Computed values

scandium indium nitride (ScIn₂N₃) (space group Immm, no. 71); DFT (PBEsol); lowest optical phonon frequency at Γ (imaginary shown as negative): 130.3 cm-1; ⟨ε∞⟩: 9.772; orientationally averaged refractive index in the long-wavelength limit: 3.126
titanium zirconium germanide (TiZrGe) (space group I4/mmm, no. 139); DFT (PBEsol); lowest optical phonon frequency at Γ (imaginary shown as negative): 105.0 cm-1
BaSrCu2S2F2 (space group P4mm), +3.6% shear strain between [110] and [001]; r2SCAN+D4; lowest optical phonon frequency at Γ (imaginary shown as negative): 59.77 cm-1; ⟨ε∞⟩: 5.023; orientationally averaged refractive index in the long-wavelength limit: 2.241
lanthanum palladium copper germanide (La₂PdCuGe₂) (space group P6̄m2, no. 187); hybrid DFT (HSE06); lowest optical phonon frequency at Γ (imaginary shown as negative): 37.88 cm-1